First-principles data

Ge(111) surface with each topmost Ge atom bonded to one H atom, etch step (*Ge)GeH(OH)2 + HF(g) → *GeH + GeHF(OH)2(g) (HF breaking the last Ge-Ge back bond), simulation box with 1.25 nm² in-plane area by r2SCAN+rVV10 (remark: not checked against measurements) -> adsorption energy before reaction (negative if bound) -0.58 eV, reaction energy (from the separated reactants to the separated products) -0.09 eV, reaction energy (from the separated reactants to the adsorbed products, before desorption) -0.34 eV, desorption energy of the gaseous product 0.25 eV
α-cristobalite SiO2(101) with 4.9 single silanols per nm², etch step (*O)3Si(CH3) + OH(g) → (*O)3Si(CH2•) + H2O(g) (OH• taking H), 1.63 nm² cell by r2SCAN+rVV10 (remark: not checked against measurements) -> adsorption energy before reaction (negative if bound) -0.57 eV, reaction energy (from the separated reactants to the separated products) -0.70 eV, reaction energy (from the separated reactants to the adsorbed products, before desorption) -1.37 eV, desorption energy of the gaseous product 0.67 eV
(0001) surface of β-Si3N4 terminated by NH2 (6.0 nm⁻²) and NH (6.0 nm⁻²), etch step (*N)2HfF2 + HF(g) → (*N)HfF3 + *NH (HF breaking the Hf-N back bond; once the site has reacted with 1 HF; Hf in place of the reacting Si atom; the site also has a dative bond to *NH; the site also has a dative bond to *NH2), simulation box with 1.50 nm² in-plane area by HSE06-D3(BJ)//r2SCAN+rVV10 (remark: not checked against measurements) -> adsorption energy before reaction (negative if bound) -0.73 eV
hydrogen-terminated Si(111) surface, reaction GeH3SiH3(g) + H* → GeH3* + SiH4(g) (exchange with a surface group; the molecule's Ge atom gives one of its own H atoms to the leaving group, and takes the surface's) at a surface Si atom, simulation box cross-sectional area: 1.15 nm2 by HSE06-D3(BJ)//r2SCAN+rVV10 (remark: not checked against measurements) -> adsorption energy before reaction (negative if bound) -0.34 eV, reaction energy (from the separated reactants to the separated products) -0.42 eV, reaction energy (from the separated reactants to the adsorbed products, before desorption) -0.65 eV, desorption energy of the gaseous product 0.24 eV
otherwise clean InP(110) surface, reaction AsH3(g) + CH3* → AsH2* + CH4(g) (exchange with a surface group; the molecule's H atom bonds to the surface group's C atom, and the rest of the molecule stays on the surface) at a surface In atom, H adsorbed on a neighbouring P atom, 1.47 nm² slab cell by r2SCAN+rVV10 (remark: not checked against measurements) -> adsorption energy before reaction (negative if bound) -0.70 eV, reaction energy (from the separated reactants to the separated products) -1.12 eV, reaction energy (from the separated reactants to the adsorbed products, before desorption) -1.38 eV, desorption energy of the gaseous product 0.26 eV
otherwise clean InN(10-10) surface, reaction NH3(g) + H* → NH2* + H2(g) (exchange with a surface group; the molecule's H atom bonds to the surface group's H atom, and the rest of the molecule stays on the surface) at a surface In atom, slab model with a 1.61 nm² lateral cell by RPBE//r2SCAN+rVV10 (remark: not checked against measurements) -> adsorption energy before reaction (negative if bound) -0.94 eV, reaction energy (from the separated reactants to the separated products) -0.06 eV, reaction energy (from the separated reactants to the adsorbed products, before desorption) -0.01 eV, desorption energy of the gaseous product -0.05 eV
(110)-oriented ZnF2 surface, ligand transfer F* + NbCl5 → Cl* + NbFCl4, which hands Cl to a top Zn atom (originally bonded to 5 F), periodic surface cell, 1.65 nm² in area by r2SCAN+rVV10 (remark: not checked against measurements) -> adsorption energy before reaction (negative if bound) -1.73 eV, reaction energy (from the separated reactants to the adsorbed products, before desorption) -1.82 eV, reaction energy (from the separated reactants to the separated products, in the surface's lowest form found) -0.50 eV
hydroxylated monoclinic HfO2(001), with 7.6 bridging OH per nm², reaction O-AlEt2* + H2O → O-AlEt(OH)* + C2H6 (co-reactant's ligand exchange; following O-H* + AlEt3 → O-AlEt2* + C2H6; the grafted Al is bonded to two O of the surface), simulation box cross-sectional area: 1.06 nm2 by rev-vdW-DF2//r2SCAN+rVV10 (remark: not checked against measurements) -> adsorption energy before reaction (negative if bound) -0.90 eV, reaction energy (from the separated reactants to the separated products) -2.20 eV, reaction energy (from the separated reactants to the adsorbed products, before desorption) -2.51 eV, desorption energy of the gaseous product 0.30 eV
(2×1)-reconstructed Si0.5Ge0.5(100) surface with each dimer atom terminated by one hydrogen atom, etch step (*Ge)2(*SiH)Ge• + CH3F(g) → (*Ge)2(*SiH)GeF + CH3(g) (the dangling bond taking F from CH3F), simulation box with 1.22 nm² in-plane area by HSE06-D3(BJ)//r2SCAN+rVV10 with a ωB97M-V cluster correction (remark: not checked against measurements; one random arrangement of the alloy) -> adsorption energy before reaction (negative if bound) -0.21 eV, reaction energy (from the separated reactants to the separated products) 0.09 eV, reaction energy (from the separated reactants to the adsorbed products, before desorption) -0.07 eV, desorption energy of the gaseous product 0.16 eV
bare RuAl(110), etch step CH3F(g) → CH (on 2 Al and 2 Ru) + F (on 1 Al) + 2 H (each on 1 Al and 2 Ru) (CH3F breaking its C-F bond), 1.00 nm² cell by RPBE//r2SCAN+rVV10 (remark: not checked against measurements; its electronic state is in doubt; r2SCAN+rVV10's magnetism here may be an artefact) -> adsorption energy before reaction (negative if bound) 0.13 eV, reaction energy (from the separated reactants to the product) -1.64 eV
bare (001) surface of monoclinic WO3, etch step F2(g) → F (on 1 O) + F (on 1 W) (F2 breaking its F-F bond), periodic surface cell, 1.08 nm² in area by rev-vdW-DF2//r2SCAN+rVV10 (remark: not checked against measurements) -> adsorption energy before reaction (negative if bound) -0.21 eV, reaction energy (from the separated reactants to the product) -1.32 eV
fluorinated α-Al2O3(0001) with 10.2 F/nm², ligand transfer F* + GaCl3 → Cl* + GaFCl2, which hands Cl to a top Al atom (originally bonded to 2 O and 2 F), periodic surface cell, 1.37 nm² in area by rev-vdW-DF2//r2SCAN+rVV10 (remark: not checked against measurements; the starting site has a lower form) -> adsorption energy before reaction (negative if bound) -0.90 eV, reaction energy (from the separated reactants to the separated products) 0.55 eV, reaction energy (from the separated reactants to the adsorbed products, before desorption) -0.56 eV, desorption energy of the gaseous product 1.11 eV